DFT results

Ta3NbN4O4 (space group #8) / PBEsol / energy of mixing from TaNO and NbNO in the C2/m structure: 3.791 meV/atom